Task: estimate the hybrid DFT (HSE06) result for a Ta-on-Cd substitution in stannite CdCu2SiTe4 (20% Ta doping) (remark: doubtful).
Answer: calculated largest energy gap near the Fermi level 0.452 eV and calculated occupied-unoccupied gap 0.452 eV

Q: What does DFT (r2SCAN) give for a Pt-on-Si substitution in post-perovskite magnesium metasilicate (25% Pt doping)?
A: The calculated largest energy gap near the Fermi level is 2.403 eV and the calculated occupied-unoccupied gap is 2.403 eV.
Experiment gives undoped MgSiO3 (enstatite, Pbca) a band gap of 8.8 eV (300 K, normal-incidence specular reflectance).

Task: estimate the DD-r²SCANH+SOC result for a neutral vacancy on the S sublattice in BiCuSF2 [Cmcm] (30-atom supercell).
Answer: calculated largest energy gap near the Fermi level 2.694 eV and calculated occupied-unoccupied gap 2.694 eV

Task: estimate the hybrid DFT (HSE06) result for wurtzite cadmium selenide.
Answer: calculated largest energy gap near the Fermi level 1.534 eV and calculated occupied-unoccupied gap 1.534 eV
Experiment gives it a band gap of 1.7 eV (300 K).